First-principles data

| compound | space group | system | functional | remark | result |
|---|---|---|---|---|---|
| monoclinic ZnSnO3 | C2/m | +1.5% uniaxial strain along [001] | rigid-ion Morse (force field) | - | energy relative to the unstrained cell 1.028 meV/atom; uniaxial stress, positive in tension 1.871 GPa |
| monoclinic Hf2TiGeO8 | P2 | +1.5% uniaxial strain along [001] | DFT (PBEsol) | - | energy relative to the unstrained cell 0.880 meV/atom; uniaxial stress, positive in tension 1.611 GPa |
| rhombohedral BaTiO3 | - | -1.5% uniaxial strain along [0001], other dimensions held | vdW-DF-cx | - | energy relative to the unstrained cell 2.388 meV/atom; uniaxial stress, positive in tension -4.085 GPa |
| monoclinic ordered InGa0.5Al0.5O3 | Cm | -2% biaxial strain in the (001) plane | MACE-MPA-0+D3(BJ) (machine-learned potential) | - | energy relative to the unstrained cell 6.057 meV/atom; mean in-plane stress, positive in tension -4.220 GPa |
| monoclinic ordered Si0.5Ge0.25Sn0.25 | Cm | +0.5% biaxial strain in the (001) plane | GFN1-xTB (tight binding) | - | energy relative to the unstrained cell 0.479 meV/atom; mean in-plane stress, positive in tension 0.680 GPa |
| Y4Bi3Sb | Pm-3m | +3% shear strain between [110] and [001] | DFT-LDA | doubtful | energy relative to the unstrained cell 0.712 meV/atom |
| B3 BeSe | - | -3.6% uniaxial strain along [111], other dimensions held | PET-MAD-S 1.6+D3(BJ) (machine-learned potential) | - | energy relative to the unstrained cell 12.70 meV/atom; uniaxial stress, positive in tension -6.900 GPa |
| hexagonal ZnS | - | +1% biaxial strain in the (0001) plane | DFT (PBE) | - | energy relative to the unstrained cell 1.440 meV/atom; mean in-plane stress, positive in tension 1.542 GPa |